DFT results

crystal, space group, case, theory, remark, result
SrMg2In6, "Immm, orthorhombic", "neutral missing Sr atom, 36 atoms/cell", r2SCAN+D3(BJ), -, density of states within about 0.4 eV of the Fermi level 0.345 states/eV per atom
Sr4Pd8In3Ga, "Fmm2, orthorhombic", -, PBEsol, -, density of states within about 0.4 eV of the Fermi level 0.381 states/eV per atom; energy of mixing from SrPd2In and SrPd2Ga in the Pmmn structure 2.254 meV/atom
L12 NbRu3, -, "Nb-site Cr, 1 out of 8", r2SCAN-L, -, density of states within about 0.4 eV of the Fermi level 1.082 states/eV per atom
Nb6Mo5Mn, "Immm, orthorhombic", -, BEEF-vdW, -, density of states within about 0.4 eV of the Fermi level 0.706 states/eV per atom
Mo4Co3, "P6/mmm, hexagonal", -, r2SCAN, -, density of states within about 0.4 eV of the Fermi level 1.029 states/eV per atom; shear modulus (Hill average) 121.5 GPa; Young's modulus (Hill average) 319.1 GPa; elastic constant C11 438.8 GPa; elastic constant C12 258.7 GPa; elastic constant C13 143.8 GPa
Nb4PtRh11, "I4/mmm, tetragonal", -, r2SCAN+SOC, "doubtful: the average over energy may be far from the value at the Fermi level itself, and can even change the other way", density of states within about 0.4 eV of the Fermi level 0.575 states/eV per atom
cubic perovskite BaMoO3, Pm-3m, -, PBEsol+U, -, density of states within about 0.4 eV of the Fermi level 0.398 states/eV per atom
ScZn2, "P63/mmc, hexagonal", "neutral missing Sc atom, 36 atoms/cell", LDA, -, density of states within about 0.4 eV of the Fermi level 0.794 states/eV per atom
TiVMo2N4, P-6m2, "S substituting for N (next to 3 Mo and 3 V), 1 in 16", optB88-vdW, -, density of states within about 0.4 eV of the Fermi level 0.420 states/eV per atom
EuPdP, "P63/mmc, hexagonal", "P-site As, 1 out of 8", r2SCAN, -, density of states within about 0.4 eV of the Fermi level 2.089 states/eV per atom; spin polarisation near the Fermi level 86.91 %; net spin moment of the cell 53.79 μB; largest spin moment on one atom 6.733 μB
HfTiNi2Ge4, "P4mm, tetragonal", "Hf-site Ta, 1 out of 4", optB88-vdW, -, density of states within about 0.4 eV of the Fermi level 0.669 states/eV per atom
Cr2NbMoN4, "P3m1, trigonal", -, r2SCAN, "doubtful: a missing or small moment may come from starting with too little spin, or none", density of states within about 0.4 eV of the Fermi level 0.511 states/eV per atom
Ca2Pd4Ge3Si, "P-4m2, tetragonal", "neutral missing Pd atom (site 3 of 3), 30 atoms/cell", HSE06, -, density of states within about 0.4 eV of the Fermi level 0.368 states/eV per atom
TaW3S7Se, "Cm, monoclinic", "neutral S interstitial, 24 atoms/cell", r2SCAN, "doubtful: the average over energy may be far from the value at the Fermi level itself, and can even change the other way", density of states within about 0.4 eV of the Fermi level 0.212 states/eV per atom
Y6In2C, Fm-3m, "Si substituting for C, 1 in 4", MS1, -, density of states within about 0.4 eV of the Fermi level 0.692 states/eV per atom
WMo5C3, "Cm, monoclinic", "neutral missing Mo atom (site 4 of 5), 36 atoms/cell", r2SCAN, -, density of states within about 0.4 eV of the Fermi level 0.474 states/eV per atom
PtGaGe, "F-43m, cubic", "neutral antisite Ge on the Pt sublattice, 24 atoms/cell", SCAN+rVV10, -, density of states within about 0.4 eV of the Fermi level 0.291 states/eV per atom
Au4Ag7, "P-6m2, hexagonal", -, MS-B86bl, -, density of states within about 0.4 eV of the Fermi level 0.283 states/eV per atom
LTO La2CuO4, -, -, r2SCAN, -, density of states within about 0.4 eV of the Fermi level 0.138 states/eV per atom
TaRhNi4, F-43m, -, PBEsol+SOC, -, density of states within about 0.4 eV of the Fermi level 1.154 states/eV per atom
WSi7GeC7, "Cm, monoclinic", long dopant–dopant distance, optB88-vdW, -, density of states within about 0.4 eV of the Fermi level 0.198 states/eV per atom
CuAl2-type Cr2B, -, "Cr-site Mo, 1 out of 16", PBEsol, -, density of states within about 0.4 eV of the Fermi level 0.821 states/eV per atom
rock-salt HfC, Fm-3m, "Sb substituting for Hf, 1 in 16", PBEsol, -, density of states within about 0.4 eV of the Fermi level 0.174 states/eV per atom
La2PdSi3, "Fmmm, orthorhombic", "neutral missing Pd atom, 24 atoms/cell", HSE06, -, density of states within about 0.4 eV of the Fermi level 0.398 states/eV per atom
BaMgAg2In2, "C2/m, monoclinic", -, r2SCAN+SOC, -, density of states within about 0.4 eV of the Fermi level 0.475 states/eV per atom
ZrTi2TaGe2, "P4mm, tetragonal", -, HSE06, -, density of states within about 0.4 eV of the Fermi level 0.543 states/eV per atom
FeAg3F7, "Cmmm, orthorhombic", "F-site Br (2-fold site), with 3.57% bromine", HSE06, not the ground state; doubtful: the cell isn't fully relaxed, density of states within about 0.4 eV of the Fermi level 0.010 states/eV per atom; net spin moment of the cell 16 μB; largest spin moment on one atom 4.247 μB
C15 TaV2, Fd-3m, -, HSE06, -, density of states within about 0.4 eV of the Fermi level 1.146 states/eV per atom
BaRh6Ge4, "P-6m2, hexagonal", "neutral antisite Rh on the Ge sublattice (9-fold site), 33 atoms/cell", HSE12s, -, density of states within about 0.4 eV of the Fermi level 0.477 states/eV per atom
HfAgGe2, "P4/nmm, tetragonal", "Ge-site Si (next to 4 Ge and 4 Hf), 1 out of 16", BEEF-vdW, -, density of states within about 0.4 eV of the Fermi level 0.403 states/eV per atom
MnRh3Ga2, P-3m1, "neutral Ga vacancy, 36-atom cell", BEEF-vdW, -, density of states within about 0.4 eV of the Fermi level 0.490 states/eV per atom; spin polarisation near the Fermi level 40.46 %; net spin moment of the cell 25.71 μB; largest spin moment on one atom 3.592 μB
CuZn, "R-3m, rhombohedral", "Zn-site Na, +1.5% biaxial strain in the (111) plane, 1/16 doping", PBEsol, -, density of states within about 0.4 eV of the Fermi level 0.250 states/eV per atom